DFT results

At the hybrid DFT (HSE06) level, Zn on Si's site near the interface of amorphous SiO2 on amorphous InGaZnO4 (model 2) (1.9 Å into the amorphous SiO2 from interface 2, at a site bonded to 4 O) (remark: one site in one model; a metastable level; includes a wider rearrangement of the stack; not converged with the cell's size; this method missed its lab check) shows a (-1/-2) charge transition level above the a-InGaZnO4 VBM of 1.52 eV, a (-1/-2) charge transition level below the CBM of amorphous InGaZnO4 of 1.11 eV, a (-1/-2) charge transition level above the a-SiO2 VBM of 2.35 eV and a (-1/-2) charge transition level below the CBM of amorphous SiO2 of 5.12 eV.